## In6P3As2Sb [P1], neutral Sb-on-P antisite (site 3 of 3), 36-atom cell, from the pure elements
SevenNet-0 (machine-learned potential) results
formation energy E_f: 0.26 eV

## tetragonal UPS [P4/nmm], neutral S_P, supercell size: 24 atoms, reference: pure elements
PBEsol+D3(BJ)-ATM results
remark: doubtful: it includes the strain energy of another functional's geometry
formation energy E_f: -0.48 eV

## In5Al2Sb7 [P1], neutral In vacancy (site 3 of 3), 42-atom cell, from the pure elements
PBEsol+D3(BJ) results
remark: doubtful: it includes the strain energy of another functional's geometry
formation energy E_f: 2.70 eV

## Y5AgCu2 [I4/mcm], neutral Y vacancy (14-fold site), 32-atom cell, from the pure elements
DFT (PBEsol) results
formation energy E_f: 1.21 eV

## Fr2ScInCl6 [Fm-3m], neutral Cl vacancy, 30-atom cell, from the pure elements
SCAN+rVV10 results
remark: doubtful: it includes the strain energy of another functional's geometry
formation energy E_f: 4.07 eV

## monoclinic RhPt₂Cu₈ [C2/m], neutral V_Cu (site 1 of 4), supercell size: 33 atoms, reference: pure elements
DFT (PBEsol) results
formation energy E_f: 1.47 eV

## trigonal InAl₃P₂Sb₂ [P3m1], neutral V_Al (next to 4 Sb), supercell size: 32 atoms, reference: pure elements
PET-OMat-S (machine-learned potential) results
formation energy E_f: 2.07 eV

## tetragonal KNa₂AsS₄ [I4̄2m], neutral As_Na, supercell size: 32 atoms, reference: pure elements
r2SCAN meta-GGA results
formation energy E_f: 4.00 eV